According to r2SCAN, Ti3AlN (1 3 0) (Cmcm, #63) has a work function of 3.9 eV.
At the PBEsol level, ZrTiTc (11-20) (P3m1, #156) shows a work function of 4.1 eV.
According to r2SCAN, Ni3GaGe2Si3 (1 0 0) (Imm2, #44) (no spin) has a work function of 4.8 eV.
According to r2SCAN, layered perovskite Sr2MoO4 (0 0 1) has a work function of 1.7 eV.
At the r2SCAN level, Tm3Ru (0 3 1) (Pnma, #62) shows a work function of 3.2 eV.
According to r2SCAN, ThCr2Si2-type SmCo2Si2 (1 0 3) (no spin) has a work function of 4.0 eV.
According to r2SCAN, Lu2CuAl (1 1 1) (P4/mmm, #123) has a work function of 3.2 eV.
According to r2SCAN, cesium graphite (0001) (P6_3/mmc, #194) has a work function of 2.0 eV.
According to r2SCAN, ScPt5Ge (1 1 6) (I4/mmm, #139) has a work function of 5.0 eV.
According to r2SCAN, the (112) surface of NbV2Si (P42/mmc) has a work function of 3.8 eV.
At the r2SCAN level, FeGa (1 0 1) (P4/mmm, #123) shows a work function of 4.6 eV.
According to r2SCAN, LaAgAl3 (1 1 0) (I4mm, #107) has a work function of 3.9 eV.